Computed values

With RPBE//r²SCAN+rVV10, we obtain for the reaction SiH2Cl2(g) → SiHCl2* + H* (dissociative adsorption) at the two atoms of one dimer (bare Si and bare Si) on 2×1 reconstruction of the clean Si(001) surface (2.36 nm² cell) (remark: r2SCAN+rVV10 missed its lab check on barriers) an activation barrier (from the adsorbed state) of 0.24 eV, a transition-state energy (relative to the separated reactants) of 0.35 eV, a reverse barrier of 2.00 eV and an overall barrier (largest rise from any state to a later one) of 0.35 eV.

Calculations on the etch step (*O)SiF3 + HF(g) + NH3(g) → *OH + NH3(g) + SiF4(g) (HF breaking the last Si-O back bond, with NH3 as the proton's relay; once the site has reacted with 1 HF) on non-crystalline SiO2 bearing 4.1 fluorine atoms per nm² (at the Si that starts bonded to F at 1.56, F at 1.57, F at 1.57 and O at 1.61 Å, whose 1.61 Å bond breaks, 1.45 nm² cell) with HSE06-D3(BJ)//r²SCAN+rVV10 (remark: r2SCAN+rVV10 missed its lab check on barriers; a barrierless path may exist; a higher saddle may lie on the way; a lower adsorbed state, with the proton already passed, may exist; one patch of a glass that a learned potential made; one site of one small amorphous model; the saddle covers only a later part of the step; the surface is metastable, as it has a lower form) yield an activation barrier (from the adsorbed state) of 0.11 eV and an overall barrier (largest rise from any state to a later one, desorption included) of 1.09 eV.

Calculations on the reaction NH2* + tBuCOOH → O2CtBu* + NH3 (tBuCOOH = pivalic acid) on a-Si3N4 with an areal density of 4.3 per nm² for NH2 and 4.3 per nm² for NH (1.16 nm² cell) with HSE06-D3(BJ)//r²SCAN+rVV10 (remark: r2SCAN+rVV10 missed its lab check on barriers; its edge-sharing tetrahedra may be unusually reactive; one patch of a glass that a learned potential made; the slab has a lower form) yield an activation barrier (from the adsorbed state) of 0.84 eV and a transition-state energy (relative to the separated reactants) of -0.25 eV.

With r²SCAN+rVV10, we obtain for the reaction SiH2Cl2 → SiH2Cl* + Cl* (opening one of the surface's Si-Ge bonds) on Si0.5Ge0.5(100)-(2×1), with one Cl on each dimer atom (1.22 nm² cell) (remark: this method missed its lab check on barriers; a lower path may exist; one random arrangement of the alloy) an activation barrier (from the adsorbed state) of 2.40 eV and a transition-state energy (relative to the separated reactants) of 2.15 eV.